Relaxed structures from a DFT study of S on P's site at the In core of the Lomer edge dislocation in InP (F-43m)

They can include metastable forms and reference structures, such as a clean host or a free molecule. Learned potentials proposed many of the starting structures, and made any amorphous part.

The defect in the dipole's cell (In280P279S, charge +1), relaxed in r2SCAN:
560
Lattice="20.6708 -20.9767 -2.0937 20.6722 20.9767 2.0832 0 0 16.707" pbc="T T T"
In 20.704 -18.761 -0.005
P 22.862 -17.258 -0.007
P 18.73 -17.208 -0.006
In 21.263 -12.773 -0.006
In 25.398 -12.802 -0.007
In 17.208 -12.645 -0.005
In 13.134 -12.453 -0.003
P 23.348 -11.263 -0.007
P 27.555 -11.345 -0.007
P 19.283 -11.201 -0.005
P 11.023 -11.102 -0.001
P 15.23 -11.096 -0.005
In 8.947 -6.949 0
In 13.091 -6.917 -0.004
In 17.191 -6.835 -0.003
In 21.202 -6.742 -0.006
In 25.358 -6.735 -0.007
In 29.584 -6.649 -0.008
In 33.806 -6.649 -0.009
P 11.001 -5.537 0.013
P 6.952 -5.433 0.009
P 15.108 -5.435 0
P 19.124 -5.228 -0.005
P 23.236 -5.225 -0.006
P 27.415 -5.174 -0.007
P 35.974 -5.174 -0.009
P 31.695 -5.059 -0.008
In 12.436 -1.251 0.001
In 1.566 -0.765 0.002
In 5.715 -0.844 0.014
In 16.33 -0.842 0
In 20.479 -0.766 -0.005
In 24.686 -0.735 -0.006
In 38.702 -0.735 -0.01
In 28.968 -0.648 -0.008
In 34.422 -0.647 -0.009
In 9.7 -1.169 0.063
P 20.23 -20.206 2.083
In 23.125 -15.782 2.082
In 19.003 -15.742 2.083
P 25.285 -14.315 2.079
P 21.112 -14.249 2.082
P 17.118 -14.08 2.083
In 19.298 -9.755 2.084
In 23.366 -9.761 2.082
In 27.55 -9.795 2.081
In 11.025 -9.7 2.087
In 15.218 -9.693 2.082
P 8.922 -8.335 2.093
P 13.117 -8.32 2.083
P 17.271 -8.254 2.085
P 25.452 -8.255 2.081
P 21.315 -8.22 2.083
P 29.622 -8.204 2.081
In 11.019 -4.128 2.106
In 7.051 -4.01 2.1
In 14.99 -4.017 2.089
In 18.902 -3.766 2.084
In 23.018 -3.739 2.082
In 27.263 -3.662 2.081
In 36.124 -3.662 2.079
In 31.694 -3.508 2.08
P 9.068 -2.58 2.084
P 12.971 -2.585 2.098
P 5.246 -2.278 2.094
P 16.792 -2.277 2.086
P 20.882 -2.22 2.083
P 25.047 -2.206 2.082
P 38.34 -2.205 2.078
P 29.364 -2.115 2.081
P 34.024 -2.115 2.079
In 8.509 2.008 2.087
In 13.537 2.013 2.089
In 4.212 2.184 2.089
In 17.834 2.186 2.085
In 22.012 2.214 2.083
In 26.104 2.249 2.082
In 37.286 2.251 2.078
In 29.918 2.757 2.08
In 33.471 2.758 2.08
P 11.02 3.21 2.084
P 6.466 3.606 2.08
P 15.583 3.612 2.083
P 19.856 3.72 2.083
P 23.987 3.766 2.082
P 27.811 4.069 2.081
P 35.578 4.071 2.079
P 31.695 4.47 2.081
In 8.945 8.017 2.087
In 13.1 8.015 2.086
In 17.319 8.175 2.084
In 21.455 8.204 2.082
In 25.506 8.324 2.081
In 29.585 8.522 2.081
P 11.023 9.611 2.086
P 15.162 9.631 2.084
P 19.37 9.715 2.083
P 23.436 9.776 2.081
P 27.484 9.872 2.083
In 25.528 14.147 2.077
In 17.36 14.242 2.084
In 21.516 14.235 2.082
P 19.483 15.753 2.083
P 23.596 15.752 2.082
In 20.702 -18.76 4.171
P 22.86 -17.257 4.17
P 18.729 -17.207 4.171
In 21.264 -12.774 4.171
In 25.4 -12.806 4.17
In 17.208 -12.645 4.171
In 13.134 -12.451 4.174
P 23.35 -11.265 4.17
P 27.555 -11.347 4.169
P 19.284 -11.202 4.172
P 11.023 -11.1 4.175
P 15.231 -11.096 4.171
In 8.948 -6.924 4.177
In 13.098 -6.919 4.175
In 17.193 -6.833 4.173
In 21.204 -6.742 4.171
In 25.359 -6.735 4.17
In 29.583 -6.649 4.169
In 33.804 -6.65 4.168
P 11.021 -5.544 4.18
P 6.934 -5.436 4.177
P 15.113 -5.434 4.175
P 19.128 -5.228 4.172
P 23.238 -5.225 4.171
P 27.416 -5.174 4.169
P 35.972 -5.174 4.168
P 31.694 -5.059 4.168
In 9.655 -1.216 4.179
In 12.394 -1.216 4.183
In 1.564 -0.764 4.178
In 5.72 -0.84 4.181
In 16.325 -0.843 4.175
In 20.479 -0.766 4.172
In 24.687 -0.735 4.17
In 38.7 -0.734 4.167
In 28.968 -0.648 4.169
In 34.42 -0.647 4.168
P 7.934 0.619 4.175
P 14.111 0.62 4.175
P 3.751 0.74 4.176
P 18.293 0.74 4.172
P 22.485 0.769 4.171
P 26.7 0.828 4.17
P 36.688 0.83 4.167
P 30.577 1.375 4.169
P 32.812 1.376 4.169
In 11.022 4.81 4.175
In 6.659 5.103 4.173
In 15.39 5.107 4.172
In 19.593 5.195 4.172
In 23.713 5.231 4.171
In 27.697 5.503 4.169
In 35.693 5.505 4.168
In 31.695 5.824 4.169
P 8.922 6.446 4.173
P 13.123 6.445 4.173
P 17.435 6.666 4.171
P 21.606 6.728 4.171
P 25.598 6.893 4.17
P 29.589 7.133 4.17
P 33.8 7.134 4.169
In 11.023 11.173 4.174
In 15.168 11.181 4.173
In 19.353 11.217 4.171
In 23.422 11.224 4.168
In 27.494 11.274 4.171
P 17.266 12.722 4.172
P 25.45 12.728 4.166
P 13.095 12.773 4.173
P 21.404 12.758 4.17
In 19.697 17.238 4.173
In 23.808 17.21 4.175
P 21.831 18.758 4.172
P 20.23 -20.206 6.259
In 23.125 -15.782 6.259
In 19.003 -15.741 6.26
P 25.285 -14.315 6.26
P 21.112 -14.249 6.26
P 17.117 -14.078 6.261
In 19.299 -9.755 6.26
In 23.367 -9.761 6.258
In 27.55 -9.795 6.257
In 11.024 -9.695 6.262
In 15.221 -9.696 6.261
P 8.92 -8.33 6.263
P 13.122 -8.326 6.262
P 17.273 -8.254 6.261
P 25.453 -8.255 6.258
P 21.316 -8.221 6.259
P 29.622 -8.204 6.257
In 11.023 -4.128 6.263
In 7.061 -4.013 6.263
In 14.986 -4.014 6.262
In 18.902 -3.765 6.26
In 23.018 -3.739 6.259
In 27.263 -3.662 6.257
In 36.124 -3.662 6.256
In 31.694 -3.508 6.257
P 9.073 -2.577 6.262
P 12.972 -2.579 6.263
P 5.253 -2.279 6.263
P 16.792 -2.278 6.261
P 20.883 -2.22 6.26
P 25.047 -2.206 6.259
P 38.34 -2.206 6.255
P 29.365 -2.115 6.257
P 34.023 -2.115 6.256
In 8.508 2.015 6.263
In 13.541 2.016 6.262
In 4.211 2.187 6.264
In 17.835 2.186 6.26
In 22.013 2.214 6.259
In 26.104 2.249 6.258
In 37.285 2.251 6.255
In 29.918 2.757 6.257
In 33.471 2.758 6.257
P 11.023 3.211 6.263
P 6.462 3.612 6.263
P 15.586 3.614 6.261
P 19.857 3.72 6.26
P 23.987 3.766 6.259
P 27.81 4.07 6.258
P 35.578 4.071 6.256
P 31.694 4.471 6.257
In 8.945 8.014 6.263
In 13.1 8.013 6.262
In 17.319 8.174 6.26
In 21.455 8.205 6.258
In 25.506 8.326 6.258
In 29.585 8.525 6.258
P 11.023 9.609 6.262
P 15.161 9.63 6.261
P 19.369 9.714 6.26
P 23.436 9.778 6.256
P 27.483 9.874 6.259
In 25.524 14.144 6.259
In 17.357 14.241 6.261
In 21.511 14.234 6.26
P 23.588 15.747 6.261
P 19.478 15.752 6.26
In 20.703 -18.761 8.347
P 22.862 -17.258 8.348
P 18.729 -17.208 8.348
In 21.263 -12.773 8.348
In 25.398 -12.802 8.347
In 13.134 -12.451 8.35
P 23.348 -11.263 8.347
P 27.555 -11.345 8.346
P 19.283 -11.201 8.349
P 11.023 -11.1 8.349
In 8.948 -6.924 8.348
In 13.098 -6.919 8.348
In 17.192 -6.833 8.349
In 21.204 -6.742 8.347
In 25.359 -6.735 8.346
In 29.583 -6.649 8.345
In 33.804 -6.65 8.344
P 11.02 -5.545 8.345
P 6.934 -5.436 8.349
P 15.112 -5.434 8.349
P 19.128 -5.228 8.348
P 23.238 -5.225 8.347
P 27.416 -5.174 8.346
P 35.971 -5.174 8.344
P 31.694 -5.059 8.345
In 9.655 -1.215 8.345
In 12.394 -1.215 8.343
In 5.72 -0.84 8.346
In 16.325 -0.843 8.347
In 20.479 -0.766 8.348
In 24.687 -0.735 8.347
In 38.7 -0.734 8.343
In 28.968 -0.648 8.346
In 34.42 -0.647 8.344
P 14.111 0.621 8.349
P 18.293 0.74 8.348
P 22.485 0.769 8.348
P 26.7 0.828 8.347
P 36.688 0.829 8.343
P 30.577 1.375 8.345
P 32.812 1.376 8.345
In 11.022 4.81 8.35
In 19.593 5.196 8.348
In 23.712 5.232 8.347
In 27.697 5.504 8.346
In 35.693 5.505 8.345
In 31.695 5.824 8.345
P 17.435 6.666 8.35
P 21.607 6.73 8.348
P 25.598 6.894 8.346
P 29.589 7.133 8.346
P 33.8 7.134 8.345
In 15.166 11.181 8.349
In 19.35 11.216 8.348
In 23.419 11.221 8.347
In 27.495 11.278 8.346
P 17.264 12.721 8.349
P 25.445 12.723 8.346
P 13.094 12.773 8.35
P 21.401 12.756 8.348
In 19.697 17.238 8.348
In 23.813 17.213 8.347
P 21.832 18.757 8.348
In 17.207 -12.645 8.35
P 15.23 -11.096 8.352
In 1.565 -0.764 8.351
P 7.934 0.619 8.352
P 3.751 0.74 8.352
In 6.659 5.103 8.354
In 15.39 5.107 8.35
P 8.922 6.446 8.352
P 13.124 6.446 8.351
In 11.023 11.173 8.35
P 20.232 -20.206 10.436
In 23.125 -15.781 10.436
In 19.003 -15.741 10.437
P 25.283 -14.311 10.435
P 21.112 -14.249 10.436
P 17.118 -14.08 10.438
In 19.297 -9.755 10.437
In 23.365 -9.759 10.435
In 27.55 -9.794 10.434
In 11.025 -9.701 10.437
In 15.217 -9.692 10.44
P 8.922 -8.335 10.433
P 13.117 -8.32 10.441
P 17.271 -8.253 10.437
P 25.452 -8.255 10.435
P 21.314 -8.219 10.436
P 29.622 -8.203 10.434
In 11.018 -4.128 10.418
In 7.05 -4.009 10.425
In 14.99 -4.016 10.435
In 18.902 -3.765 10.436
In 23.017 -3.739 10.435
In 27.263 -3.662 10.434
In 36.124 -3.662 10.432
In 31.694 -3.509 10.433
P 9.067 -2.579 10.439
P 12.97 -2.585 10.428
P 5.245 -2.277 10.433
P 16.791 -2.277 10.436
P 20.882 -2.22 10.436
P 25.047 -2.207 10.435
P 38.34 -2.206 10.431
P 29.364 -2.116 10.434
P 34.023 -2.115 10.433
In 8.509 2.009 10.44
In 13.538 2.013 10.435
In 4.212 2.184 10.439
In 17.834 2.186 10.435
In 22.012 2.214 10.435
In 26.103 2.249 10.435
In 37.285 2.251 10.431
In 29.918 2.757 10.434
In 33.471 2.758 10.433
P 11.02 3.21 10.441
P 6.465 3.607 10.447
P 15.583 3.612 10.439
P 19.856 3.72 10.436
P 23.986 3.766 10.435
P 27.81 4.07 10.434
P 35.578 4.071 10.433
P 31.694 4.471 10.433
In 8.945 8.016 10.438
In 13.1 8.015 10.438
In 17.319 8.175 10.438
In 21.455 8.205 10.437
In 25.506 8.326 10.435
In 29.585 8.525 10.434
P 11.023 9.611 10.439
P 15.162 9.631 10.438
P 19.369 9.715 10.438
P 23.436 9.778 10.437
P 27.483 9.874 10.433
In 25.524 14.144 10.434
In 17.357 14.241 10.437
In 21.511 14.234 10.435
P 23.588 15.748 10.434
P 19.477 15.752 10.436
In 20.704 -18.76 12.525
P 22.863 -17.258 12.524
P 18.73 -17.208 12.525
In 21.263 -12.773 12.525
In 25.398 -12.8 12.524
In 17.208 -12.646 12.526
In 13.134 -12.453 12.526
P 23.348 -11.262 12.524
P 27.555 -11.345 12.523
P 19.282 -11.201 12.526
P 11.023 -11.102 12.526
P 15.23 -11.097 12.527
In 8.945 -6.949 12.526
In 13.09 -6.917 12.528
In 17.19 -6.834 12.525
In 21.202 -6.741 12.525
In 25.358 -6.735 12.523
In 29.583 -6.649 12.523
In 33.805 -6.649 12.522
P 10.999 -5.537 12.512
P 6.951 -5.433 12.516
P 15.107 -5.435 12.524
P 19.124 -5.227 12.525
P 23.236 -5.225 12.524
P 27.415 -5.174 12.523
P 35.974 -5.174 12.521
P 31.695 -5.059 12.522
In 12.435 -1.251 12.525
In 9.699 -1.171 12.463
In 1.565 -0.765 12.526
In 5.716 -0.844 12.513
In 16.329 -0.842 12.522
In 20.479 -0.766 12.524
In 24.686 -0.735 12.523
In 38.702 -0.735 12.52
In 28.968 -0.648 12.523
In 34.421 -0.647 12.521
P 7.935 0.605 12.546
P 14.106 0.62 12.528
P 3.754 0.739 12.531
P 18.293 0.742 12.525
P 22.485 0.769 12.524
P 26.7 0.828 12.524
P 36.69 0.829 12.52
P 30.578 1.375 12.522
P 32.812 1.376 12.522
In 11.022 4.815 12.525
In 6.658 5.111 12.529
In 15.39 5.108 12.526
In 19.592 5.195 12.525
In 23.712 5.231 12.524
In 27.697 5.503 12.523
In 35.693 5.505 12.521
In 31.695 5.824 12.522
P 8.922 6.449 12.528
P 13.124 6.447 12.527
P 17.435 6.666 12.526
P 21.606 6.728 12.525
P 25.598 6.893 12.522
P 29.589 7.133 12.522
P 33.8 7.134 12.521
In 11.023 11.174 12.527
In 15.168 11.182 12.527
In 19.353 11.217 12.526
In 23.422 11.224 12.526
In 27.494 11.274 12.521
P 17.266 12.722 12.526
P 25.45 12.728 12.526
P 13.095 12.773 12.527
P 21.404 12.759 12.525
In 19.696 17.237 12.524
In 23.808 17.21 12.52
P 21.831 18.758 12.523
P 20.232 -20.206 14.613
In 23.125 -15.781 14.612
In 19.003 -15.742 14.613
P 25.283 -14.311 14.611
P 21.112 -14.249 14.613
P 17.117 -14.08 14.614
In 19.297 -9.755 14.614
In 23.365 -9.759 14.612
In 27.549 -9.794 14.612
In 11.027 -9.705 14.616
In 15.217 -9.693 14.614
P 8.921 -8.341 14.616
P 13.116 -8.32 14.615
P 17.27 -8.253 14.614
P 25.452 -8.254 14.612
P 21.314 -8.219 14.613
P 29.622 -8.203 14.611
In 11.081 -4.192 14.616
In 7.02 -4.058 14.616
In 15 -4.028 14.615
In 18.899 -3.766 14.614
In 23.015 -3.739 14.612
In 27.262 -3.662 14.611
In 36.13 -3.662 14.61
In 31.695 -3.509 14.61
S 9.09 -2.613 14.617
P 12.966 -2.594 14.617
P 5.289 -2.27 14.617
P 16.784 -2.274 14.614
P 20.878 -2.22 14.613
P 25.045 -2.207 14.612
P 38.349 -2.206 14.609
P 29.365 -2.116 14.611
P 34.027 -2.116 14.61
In 8.518 2.031 14.617
In 13.537 2.017 14.615
In 4.214 2.186 14.618
In 17.834 2.187 14.614
In 22.012 2.214 14.613
In 26.103 2.249 14.612
In 37.286 2.251 14.608
In 29.918 2.756 14.61
In 33.472 2.758 14.61
P 11.023 3.217 14.616
P 6.464 3.613 14.617
P 15.582 3.613 14.615
P 19.856 3.72 14.613
P 23.987 3.766 14.612
P 27.811 4.069 14.611
P 35.579 4.071 14.61
P 31.694 4.47 14.61
In 8.946 8.018 14.616
In 13.1 8.016 14.616
In 17.319 8.175 14.614
In 21.454 8.204 14.613
In 25.506 8.324 14.611
In 29.585 8.522 14.611
P 11.023 9.611 14.616
P 15.162 9.631 14.615
P 19.37 9.715 14.614
P 23.436 9.776 14.612
P 27.484 9.872 14.61
In 25.528 14.146 14.614
In 17.36 14.242 14.615
In 21.515 14.235 14.614
P 19.483 15.753 14.614
P 23.595 15.752 14.613
P 7.934 0.605 16.687
P 14.107 0.62 16.703
P 3.754 0.739 16.705
P 18.293 0.742 16.702
P 22.485 0.769 16.701
P 26.7 0.828 16.7
P 36.69 0.829 16.697
P 30.578 1.375 16.699
P 32.812 1.376 16.699
In 11.022 4.815 16.708
In 6.658 5.111 16.705
In 15.389 5.108 16.703
In 19.592 5.195 16.702
In 23.713 5.231 16.701
In 27.697 5.503 16.699
In 35.693 5.505 16.698
In 31.695 5.823 16.699
P 8.922 6.449 16.705
P 13.124 6.447 16.704
P 17.435 6.666 16.702
P 21.606 6.728 16.701
P 25.598 6.893 16.7
P 29.589 7.132 16.699
P 33.8 7.133 16.698
In 11.023 11.174 16.705
In 15.168 11.182 16.703
In 19.352 11.217 16.702
In 23.42 11.222 16.7
In 27.492 11.268 16.7
P 17.266 12.722 16.703
P 25.45 12.724 16.7
P 13.096 12.773 16.704
P 21.404 12.758 16.701
In 19.708 17.238 16.702
In 23.83 17.212 16.701
P 21.852 18.758 16.701
